luzonite Ga0.75Al0.25As, manganese in an interstitial position, chemically ordered alloy by r2SCAN => minimum Mn–As interatomic distance in charge state +2 2.51 angstrom, minimum Mn–As interatomic distance in charge state +1 2.44 angstrom, minimum Mn–As interatomic distance in charge state 0 2.45 angstrom